[r²SCAN] Ti2NiPdCu2Al2 in P-4m2: Re εr at 633 nm wavelength = 3.7, imaginary part of the dielectric function at 633 nm = 15
[r²SCAN] monoclinic Ca-Pt-In compound Ca₂Pt₂In₃ in C2/m: Re εr at 633 nm wavelength = -6.4, imaginary part of the dielectric function at 633 nm = 16
[r²SCAN] hexagonal scandium zirconium rhodium telluride Sc₃Zr₃RhTe₂ in P6̄2m: Re εr at 633 nm wavelength = -0.14, imaginary part of the dielectric function at 633 nm = 15
[r²SCAN] orthorhombic yttrium ruthenium rhodium germanide Y₂RuRhGe₂ in Pmc2₁: Re εr at 633 nm wavelength = 6.1, imaginary part of the dielectric function at 633 nm = 16
[r²SCAN] Ca2Rh5SnSi2 in P4/mbm: Re εr at 633 nm wavelength = -2.6, imaginary part of the dielectric function at 633 nm = 19
[r²SCAN] orthorhombic titanium aluminum silicide Ti₂AlSi₃ in Amm2: Re εr at 633 nm wavelength = 9.0, imaginary part of the dielectric function at 633 nm = 22
[r²SCAN] orthorhombic Mg-Zr-Ag-Sn compound MgZrAgSn in Pmmm: Re εr at 633 nm wavelength = 3.7, imaginary part of the dielectric function at 633 nm = 17
[r²SCAN] Pd9InGa2 in P4/mmm: Re εr at 633 nm wavelength = -6.4, imaginary part of the dielectric function at 633 nm = 36
[r²SCAN] trigonal Nb₃TiC₂As₂ in P3m1: Re εr at 633 nm wavelength = 0.61, imaginary part of the dielectric function at 633 nm = 22
[r²SCAN] orthorhombic La-Ru-Ga compound LaRuGa in Pnma: Re εr at 633 nm wavelength = -3.7, imaginary part of the dielectric function at 633 nm = 25
[r²SCAN] orthorhombic Sc-Ir-Cu compound Sc₃IrCu in Cmcm: Re εr at 633 nm wavelength = -2.8, imaginary part of the dielectric function at 633 nm = 11
[r²SCAN] orthorhombic Cu2GeSe3 in Imm2: Re εr at 633 nm wavelength = 6.2, imaginary part of the dielectric function at 633 nm = 5.4
[r²SCAN] Ru5CuAl6 in Immm: Re εr at 633 nm wavelength = 1.7, imaginary part of the dielectric function at 633 nm = 13
[r²SCAN] rhombohedral Y-Pd-Au compound Y₃Pd₈Au in R3m: Re εr at 633 nm wavelength = 2.5, imaginary part of the dielectric function at 633 nm = 20
[r²SCAN] monoclinic lanthanum nickel germanide La₃Ni₄Ge₂ in C2/m: Re εr at 633 nm wavelength = -5.8, imaginary part of the dielectric function at 633 nm = 17
[r2SCAN+rVV10] orthorhombic tin bismuth antimonide SnBi₃Sb₄ in Amm2: Re εr at 633 nm wavelength = -23, imaginary part of the dielectric function at 633 nm = 42
[r²SCAN] monoclinic Ca-Pt-Cu compound Ca₄PtCu in C2/c: Re εr at 633 nm wavelength = -10, imaginary part of the dielectric function at 633 nm = 8.0
[r²SCAN] orthorhombic Sc-Mg-Zn compound ScMg₆Zn₆ in Immm: Re εr at 633 nm wavelength = -21, imaginary part of the dielectric function at 633 nm = 32
[r²SCAN] tetragonal lanthanum gold aluminum silicide LaAu₄Al₈Si in P4mm: Re εr at 633 nm wavelength = 0.63, imaginary part of the dielectric function at 633 nm = 12
[r²SCAN] BaYRh4 in F-43m: Re εr at 633 nm wavelength = -13, imaginary part of the dielectric function at 633 nm = 20
[r²SCAN] tetragonal Ba-Mg-Ag compound Ba₅MgAg₄ in P4/mmm: Re εr at 633 nm wavelength = 3.8, imaginary part of the dielectric function at 633 nm = 6.1
[r2SCAN+rVV10] rhombohedral Sr-Ca-Ir-Zn compound SrCaIrZn in R3m: Re εr at 633 nm wavelength = -3.4, imaginary part of the dielectric function at 633 nm = 12
[r²SCAN] hexagonal titanium telluride TiTe in P6₃/mmc: Re εr at 633 nm wavelength = 4.3, imaginary part of the dielectric function at 633 nm = 8.3
[r²SCAN] La3CuAg2 in Cmmm: Re εr at 633 nm wavelength = -3.8, imaginary part of the dielectric function at 633 nm = 13
[r²SCAN] tetragonal lanthanum palladium indium phosphide La₂Pd₄InP₃ in P4̄m2: Re εr at 633 nm wavelength = 4.9, imaginary part of the dielectric function at 633 nm = 14
[r²SCAN] orthorhombic Ca-Pd-Au compound CaPd₃Au in Imma: Re εr at 633 nm wavelength = -2.9, imaginary part of the dielectric function at 633 nm = 19
[r²SCAN] tetragonal Ti-Pd-Cu compound Ti₂Pd₃Cu in P4mm: Re εr at 633 nm wavelength = 12, imaginary part of the dielectric function at 633 nm = 19
[r²SCAN] orthorhombic Sc-Zr-Zn compound ScZrZn₄ in Immm: Re εr at 633 nm wavelength = -4.7, imaginary part of the dielectric function at 633 nm = 13
[r²SCAN] CaMgRh in Imma: Re εr at 633 nm wavelength = -3.9, imaginary part of the dielectric function at 633 nm = 14
[r²SCAN] tetragonal Ti-Ag-Zn compound TiAg₃Zn₁₂ in P4/mmm: Re εr at 633 nm wavelength = -17, imaginary part of the dielectric function at 633 nm = 33
[r²SCAN] Pd7SnP2 in I4/mmm: Re εr at 633 nm wavelength = -5.4, imaginary part of the dielectric function at 633 nm = 17
[r²SCAN] orthorhombic niobium molybdenum germanide NbMo₂Ge₆ in C222: Re εr at 633 nm wavelength = 18, imaginary part of the dielectric function at 633 nm = 32